Computed values

Q: What does r2SCAN give for Ag2 Ge1 S3 (space group Cmc2₁, #36)?
A: The frequency of the strongest IR mode is 414 cm-1, the integrated IR intensity (strongest peak) is 351 km/mol, the IR intensity summed over all modes is 1532 km/mol and the highest longitudinal-optic (LO) polar mode frequency is 438 cm-1.